Calculations on Pt3V2Se8 (space group Pbam, orthorhombic) with r2SCAN yield an occupation n_5d per Pt atom of 8.6, a centroid of the occupied Pt 5d PDOS (E_VBM = 0) of -3.39 eV, an occupation n_3d per V atom of 3.8, a centroid of the occupied V 3d PDOS (E_VBM = 0) of -2.10 eV, an occupation n_4p per Se atom of 4.3 and a centroid of the occupied Se 4p PDOS (E_VBM = 0) of -3.28 eV.
Calculations on CaRh3Sn2 (space group P6/mmm, hexagonal) with r2SCAN yield an average atomic basin volume of calcium from Bader analysis of 14.9 Å^3, an average atomic basin volume of rhodium from Bader analysis of 22.0 Å^3 and an average atomic basin volume of tin from Bader analysis of 18.8 Å^3.
Calculations on Sc3Hf4TiN8 (space group R-3m, rhombohedral) with r2SCAN yield a resistivity–mean free path product along the worst axis of 11.9 ×10⁻¹⁶ Ω m².
With r2SCAN, we obtain for Ti3ZnAl (space group Cmcm, orthorhombic) (remark: metallic, and in good metals electrons carry most of the heat) a bulk-to-shear modulus ratio of 1.86, a longitudinal speed of sound of 6.30 km/s, a shear-wave speed cs of 3.52 km/s, an average speed of sound of 3.92 km/s, a θD of 462 K and a glass limit of κ_lat of 1.2 W/m·K.